SrPt₂B (space group P6₂22, #180) was studied in r2SCAN, where its density of states at the Fermi level equals 0.48 per eV per atom. Within r2SCAN, Hf₁₂Al₃Sn (space group P4/mmm, #123) is found to have a real part of the dielectric function at 633 nm of -0.15 and an imaginary part of the dielectric function at 633 nm of 25.